Calculated properties

DFT-PBEsol run on (Ca, Zr) co-doped layered hexagonal Al0.75Sc0.25N with 4.17% Ca and 4.17% Zr on the cation sites, layers held flat, stress-free, one quasi-random Al32Sc12Zr2Ca2N48 cell (remark: not checked against measurements) finished: lattice constant a = 3.450 Å, lattice constant c = 4.298 Å